Formula & Space group & System & Functional & Electron-phonon resistivity ρ$_e$-ph at T = 300 K [micro-ohm cm] & Conduction-electron mean free path at 300 K calculated with r2SCAN plus any correction for spin-orbit interaction [nm] \\
\hline
ScZr$_3$N$_4$ & R$\bar{3}$m, No. 166 & spin-orbit: if heavy & phonons alone in r2SCAN, at 300 K & 18.67 & 5.3 \\